DFT results

1. melt-quenched amorphous WO3, substitutional Mn on the W site: HSE06 (remark: this method missed its lab check; a learned potential made the glass; only 2 of 6 sites gave a value) trap level σ over sites (vertical transition -3 → -4, energies from Ev) 0.08 eV
2. melt-quenched amorphous SnO2, substitutional Mn on the Sn site: HSE06 (remark: this method missed its lab check; a learned potential made the glass; only 2 of 6 sites gave a value) trap level σ over sites (vertical transition 0 → +1, energies from Ev) 0.07 eV
3. amorphous TeO2, interstitial C: HSE06 (remark: this method missed its lab check; a learned potential made the glass; only 3 of 6 sites gave a value) trap level σ over sites (vertical transition +3 → +2, energies from Ev) 0.10 eV
4. amorphous Ta2O5, interstitial Ag: HSE06 (remark: this method missed its lab check; a learned potential made the glass; often inside a band) trap level σ over sites (vertical transition +1 → +2, energies from Ev) 0.15 eV
5. amorphous In2O3, N on O's site: HSE06 (remark: this method missed its lab check; a learned potential made the glass) trap level σ over sites (vertical transition 0 → +1, energies from Ev) 0.21 eV, trap level σ over sites (vertical transition -1 → 0, energies from Ev) 0.22 eV
6. melt-quenched amorphous SiN1.333, substitutional Co on the Si site: HSE06 (remark: this method missed its lab check in oxides; a learned potential made the glass; only 2 of 6 sites gave a value) trap level σ over sites (vertical transition -2 → -3, energies from Ev) 0.11 eV